Calculated properties

Calculations on CuMg2F8 [C2/m] with PBEsol yield an absorption edge at α = 10 μm⁻¹ of 1.067 eV, a real part of the complex refractive index at 589 nm of 1.592, a real part of the complex refractive index at 193 nm of 1.239 and a k at 193 nm of 0.001.

With TM, we obtain for AuTlThSe3 [Cmcm] an absorption edge at α = 10 μm⁻¹ of 2.222 eV, a reflectance R at λ = 589 nm of 36.81 %, a real part of the complex refractive index at 589 nm of 4.063, a k at 589 nm of 0.293, a real part of the complex refractive index at 193 nm of 1.858 and a k at 193 nm of 1.860.

Calculations on Rb2CuAuCl6 [I4/mmm] with PBEsol yield an absorption edge at α = 10 μm⁻¹ of 0.329 eV, a real part of the complex refractive index at 589 nm of 1.159, a real part of the complex refractive index at 193 nm of 2.035 and a k at 193 nm of 0.357.

With HSE12s, we obtain for Ag6AsPO8 [R3] an absorption edge at α = 10 μm⁻¹ of 4.084 eV, a reflectance R at λ = 589 nm of 11.98 %, a real part of the complex refractive index at 589 nm of 2.059, a k at 589 nm of 0.005, a real part of the complex refractive index at 193 nm of 2.280 and a k at 193 nm of 0.653.

With HSE12s, we obtain for wurtz-stannite HgAg2GeS4 an absorption edge at α = 10 μm⁻¹ of 2.931 eV, a reflectance R at λ = 589 nm of 22.77 %, a real part of the complex refractive index at 589 nm of 2.800, a k at 589 nm of 0.248, a real part of the complex refractive index at 193 nm of 2.358 and a k at 193 nm of 1.394.

Calculations on CuYSrSTe2 [Cmcm] with PBEsol yield an absorption edge at α = 10 μm⁻¹ of 2.132 eV, a reflectance R at λ = 589 nm of 35.83 %, a real part of the complex refractive index at 589 nm of 3.934, a k at 589 nm of 0.425, a real part of the complex refractive index at 193 nm of 1.865 and a k at 193 nm of 2.183.

Calculations on PdSiS3 [C2/m] with sX-LDA yield an absorption edge at α = 10 μm⁻¹ of 2.807 eV, a reflectance R at λ = 589 nm of 23.81 %, a real part of the complex refractive index at 589 nm of 2.906, a k at 589 nm of 0.000, a real part of the complex refractive index at 193 nm of 2.419 and a k at 193 nm of 1.110.

Calculations on Rh2P2SeS [P21] with BEEF-vdW yield an absorption edge at α = 10 μm⁻¹ of 1.615 eV, a reflectance R at λ = 589 nm of 53.71 %, a real part of the complex refractive index at 589 nm of 5.421, a k at 589 nm of 2.369, a real part of the complex refractive index at 193 nm of 1.272 and a k at 193 nm of 1.942.

Calculations on RhRb2Cs2O4 [Cm] with PBEsol yield an absorption edge at α = 10 μm⁻¹ of 1.784 eV, a reflectance R at λ = 589 nm of 31.09 %, a real part of the complex refractive index at 589 nm of 2.288, a k at 589 nm of 1.572, a real part of the complex refractive index at 193 nm of 1.645 and a k at 193 nm of 1.169.

With PBEsol, we obtain for Na3AsS4 [Pmn21] an absorption edge at α = 10 μm⁻¹ of 2.820 eV, a reflectance R at λ = 589 nm of 15.06 %, a real part of the complex refractive index at 589 nm of 2.269, a k at 589 nm of 0.000 and a k at 193 nm of 1.838.

Calculations on LiNaCs2Ge2F12 [C2] with r²SCAN yield an absorption edge at α = 10 μm⁻¹ of 8.070 eV, a reflectance R at λ = 589 nm of 2.732 %, a real part of the complex refractive index at 589 nm of 1.396, a k at 589 nm of 0.000, a real part of the complex refractive index at 193 nm of 1.499 and a k at 193 nm of 0.000.

With r²SCAN+D4, we obtain for CaP [P-62m] an absorption edge at α = 10 μm⁻¹ of 2.084 eV, a reflectance R at λ = 589 nm of 32.86 %, a real part of the complex refractive index at 589 nm of 3.602, a k at 589 nm of 0.530, a real part of the complex refractive index at 193 nm of 1.356 and a k at 193 nm of 1.846.